Simulation summary

As4BIn4Sb (space group R3m) by optB88-vdW => average DOS within approximately ±0.2 eV of the Fermi level 0.084 states/eV per atom
niobium (Nb) (space group Fddd) by hybrid DFT (HSE06) => average DOS within approximately ±0.2 eV of the Fermi level 0.899 states/eV per atom, average band velocity magnitude at EF 6.393 10⁵ m/s
Ge2SiSn (space group P3m1), under biaxial strain of +1% in the (0001) plane by DFT (r2SCAN) (remark: doubtful: the average over energy may be far from the value at the Fermi level itself, and can even change the other way) => average DOS within approximately ±0.2 eV of the Fermi level 0.039 states/eV per atom
Mo4W5 (space group I4/mmm), at a pressure of 2.5 GPa by DFT (r2SCAN) => average DOS within approximately ±0.2 eV of the Fermi level 0.453 states/eV per atom